N substituting for one Mo atom at a depth of 4.6 Å in Mo(100) (nitrogen relaxes away from the ideal site) was studied in RPBE on rescaled rev-vdW-DF2 geometries (remark: the same calculation in rev-vdW-DF2 missed its lab check on pure metals), where its ΔE_sub (N from NH3(g) − 3/2 H2(g), Mo to Mo(s)) equals 2.76 eV.
A Nb interstitial (Nb_i) in c-Si (charge +2, spin 3/2, about Td symmetry, nucleus: Si with 4 Si at 2.35 to 2.36 Å, 5.96 Å from the atom with the most spin, mean of 12 alike) was studied in PBEsol on HSE06 geometries (remark: sensitive to the k-mesh), where its Voronoi atomic spin population ρ equals 0.014 electrons.
Within r2SCAN, an In atom (with a share of the trapped electrons; neighbours O at 2.10, 2.17, 2.18, 2.41 and 2.41 Å; nearest metal In at 3.04 Å; 2.58 Å from the defect) at an O vacancy holding one H (charge -1; as H on metal; the missing O was bonded to 3 In and 1 Zn; nearest metals In at 1.7 Å, Zn at 2.1 Å, In at 2.5 Å, In at 2.6 Å and In at 3.4 Å) in amorphous oxide with a metal composition of In:Ga:Zn = 5:1:3 (remark: such values missed their lab check, which had only other elements; a learned potential made the glass; it may ionize in a larger cell; metals trap two of the electrons, and in HSE06 such forms are almost never as stable as charge +1) is found to have a C_Q(¹¹⁵In) of -193 MHz and an EFG asymmetry parameter η of 0.70.
Within r²SCAN+rVV10, perovskite SrTiO3 with 6 Y for Sr and 6 Al for Ti in 8 formula units (one quasi-random cell, stress-free, space group Pm, pseudocubic axes a ≤ b ≤ c) (remark: this method missed its lab check; omits the quantum motion that keeps real SrTiO3 non-polar) is found to have a frequency of the a-polarised soft phonon of 198 1/cm, a soft-mode frequency along the b axis of 213 1/cm, a soft-mode frequency along the c axis of 213 1/cm, an a-axis soft-mode contribution normalized to the a-axis ionic dielectric constant of 0.31, a soft-mode fraction of the ionic dielectric tensor component ε_ion,bb of 0.13 and a fraction of the c-axis ionic permittivity due to the soft mode of 0.11.